First-principles data

PBE gives CsCoCl3 in P63/mmc (remark: doubtful) a DOS near EF (about ±0.4 eV) of 0.546 states/eV per atom and a spin polarization near the Fermi level of -94.63 %.

PBE predicts that a neutral Ge antisite on the Be site (Ge_Be) (5-fold site) in tetragonal CaBe2Ge2 in P4/nmm (supercell of 30 atoms) has a DOS near EF (about ±0.4 eV) of 0.171 states/eV per atom.